Within r²SCAN, Mg15Hf48AuN16 (#42) is found to have a modulus of rigidity of 79 GPa and a Young's modulus of elasticity of 196 GPa.
Na2HfSe3 (#12) was studied in r2SCAN+rVV10, where its modulus of rigidity equals 29 GPa and its Young's modulus of elasticity equals 71 GPa.